DFT results

Crystal; Symmetry; Case; Functional; Remark; Result
O8 Sn1 Zr3; P4̄3m, #215; mobile holes (h⁺); HSE06 + SOC; -; "highest power factor over relaxation time (300 K) 42 ×10¹⁰ W/(m K² s); highest power factor over relaxation time (600 K) 59 ×10¹⁰ W/(m K² s); highest power factor over relaxation time (900 K) 66 ×10¹⁰ W/(m K² s)"
Au1 O8 Rb1 Se2; C2/m, #12; electrons in the conduction band; r²SCAN + SOC; -; "Seebeck coefficient at 900 K (doping 1e+18 per cm³) -774 μV/K; Seebeck coefficient at 900 K (doping 1e+19 per cm³) -575 μV/K; Seebeck coefficient at 900 K (doping 1e+20 per cm³) -376 μV/K; Seebeck coefficient at 900 K (doping 1e+21 per cm³) -171 μV/K"
CdSb-type ZnSb; -; -; r²SCAN; -; "hole Frohlich coupling 0.119; hole polaron binding 2.0 meV; hole polaron mass 0.20 m_e; mean longitudinal polar phonon 17 meV"
Ir2 Nd5; C2/c, #15; -; r²SCAN; -; "plasma energy 2.1 eV; root mean square Fermi speed 0.23 ×10⁶ m/s; states of both spins at Fermi level 0.92 per eV per atom; electron phonon coupling lambda 0.76; transport electron phonon coupling 0.75; phonon energy below which half of the transport coupling lies 7.2 meV"
wurtz-stannite Ag₂CdSiS₄; -; -; r²SCAN; -; "strongest infrared line 493 cm-1; strongest infrared line's intensity 631 km/mol; total infrared intensity 2479 km/mol; highest polar longitudinal frequency 542 cm-1"
O1 Sb1 Y1 Zn1; P4/nmm, #129; -; r²SCAN; -; "highest phonon frequency 535 cm-1; highest longitudinal phonon frequency at gamma 521 cm-1; mean phonon frequency 195 cm-1; Debye temperature of the mean phonon frequency 373 K; widest phonon gap 55 cm-1; zero point energy 36.2 meV/atom"
Pt1 S8 Sn3; R3̄m, #166; at 600 K; r²SCAN+rVV10; -; "median free path (heat carriers) 45 nm; median speed (heat carriers) 3.1 km/s; median lifetime (heat carriers) 12 ps"
Cl1 Cs1 O3; R3m, #160; -; r²SCAN; -; "rms displacement along one axis at 298 K (Cs) 0.157 Å; rms displacement along one axis at 298 K (Cl) 0.144 Å; rms displacement along one axis at 298 K (O) 0.179 Å"
Ca1 Mn3 O13 P3; P2₁/m, #11; at 600 K; r²SCAN+U; -; "frequency below which heat is carried in 100 nm grains (50%) 102 cm-1; frequency below which heat is carried in 100 nm grains (90%) 414 cm-1"
Ba2 Gd1 In1 Se5; Cmc2₁, #36; at 600 K; r²SCAN+rVV10; -; "lattice thermal conductivity (a) 1.5 W/(m K); lattice thermal conductivity (b) 0.55 W/(m K); lattice thermal conductivity (c) 0.69 W/(m K)"
O5 Te1 Zn2; C2/c, #15; -; r²SCAN; -; "energy above hull 20 meV/atom; cohesive energy 3.80 eV/atom; density 6.29 g/cm³; formation energy with spin-orbit coupling -1.362 eV/atom"
Mg3Ta6O11; P-3m1; at 600 K; r²SCAN; -; "lattice thermal conductivity within one 100 nm grain (a) 5.0 W/(m K); lattice thermal conductivity within one 100 nm grain (b) 5.0 W/(m K); lattice thermal conductivity within one 100 nm grain (c) 2.9 W/(m K)"
Ca6HfS8; Fm-3m; electrons; HSE06 + SOC; -; highest power factor over relaxation time (with a coefficient of at least 100 microvolt per K, 300 K) 9.8 ×10¹⁰ W/(m K² s)
H1 In1 O2; Pmn2₁, #31; -; HSE06; -; "electronic permittivity 3.65; refractive index 1.91; birefringence 0.018; reflectance below the gap 0.098; electronic polarisability 4.50 Å³ per formula unit"
Fe4 La3 O12 Y1; Pm, #6; at 600 K; r²SCAN+U; -; "lattice thermal conductivity (a) 2.8 W/(m K); lattice thermal conductivity (b) 2.5 W/(m K); lattice thermal conductivity (c) 2.2 W/(m K)"
Ag1 B1 Hg2 S4; Pmn2₁, #31; -; r²SCAN + SOC; The undoped crystal's own electrons and holes change the coefficient by 10 μV/K or more up to 10¹⁸ per cm³ at 900 K, and the second set's often at heavier doping and lower temperature too. Those values hang on the gap, and on giving electrons and holes the same relaxation time. r2SCAN usually makes a gap too narrow. HSE06 gives these bands a gap of 1.63 eV; "undoped conductivity over relaxation time (600 K) 0.00045 ×10¹⁸ per Ω m s; undoped conductivity over relaxation time (900 K) 0.020 ×10¹⁸ per Ω m s"